DFT results

According to hybrid DFT (HSE06), Zr2AuC [R-3m] has a ΔEf of -0.8 eV per atom.